With GGA-PBE, we obtain for the (111) face of fcc Co (12.2 Å film) a DOS within ~0.2 eV of EF of 0.977 states/eV per atom, a spin polarization around the Fermi energy of -69.56 % and a max. atomic spin moment ms of 1.725 μB.
Calculations on the (001) surface of In in Im-3m (7.4 Å film) with r²SCAN (remark: doubtful) yield a DOS within ~0.2 eV of EF of 0.345 states/eV per atom.